HSE06 hybrid DFT predicts that the lanthanum–scandium complex (La_Zr–Sc_Zr) in m-zirconium oxide (remark: shallow levels aren't counted) has a lower limit of the stable charge-state range of -2 e.

HSE06 hybrid DFT gives Cl on O's site next to Si on Al's site in α-Al2O3 in R-3c (remark: Cl_O–Si_Al(-2) has rearranged away from the named sites; the host may rearrange around Cl_O–Si_Al(-2); shallow levels aren't counted) a lower limit of the stable charge-state range of -2 e.

HSE06 hybrid DFT gives the barium–strontium complex (Ba_Hf–Sr_Hf) in monoclinic hafnium dioxide (remark: shallow levels aren't counted) a lower limit of the stable charge-state range of -4 e.

HSE06 hybrid DFT gives the aluminum–tantalum complex (Al_Hf–Ta_Hf) in hafnium zirconate in No. 7 (an ordered alloy) (remark: some electrons of Al_Hf–Ta_Hf(-5) may be the host's own; Al_Hf–Ta_Hf(-5) may not be converged; shallow levels aren't counted) a lower limit of the stable charge-state range of -5 e.

HSE06 hybrid DFT predicts that the carbon–germanium complex (C_O–Ge_Ga) in monoclinic gallia (remark: shallow levels aren't counted) has a lower limit of the stable charge-state range of -1 e.

HSE06 hybrid DFT predicts that the gallium–sodium complex (Ga_Si–Naᵢ) in alpha-quartz silicon dioxide (remark: the host may rearrange around Ga_Si–Na_i(-2); Ga_Si–Na_i(-2) may not be converged; some electrons of Ga_Si–Na_i(-2) may be the host's own; shallow levels aren't counted) has a lower limit of the stable charge-state range of -2 e.